Calculated properties

With DFT-HSE06, we obtain for the (11-20) surface of HgZn3S3Te in P3m1 (10.0 Å film) an E_vac − E_VBM of 5.77 eV.
Calculations on a sheet of InSb2Se in R3m (2 layers) with HSEsol yield an electronic DOS in a window of about ±0.2 eV centered on the Fermi energy of 0.328 states/eV per atom.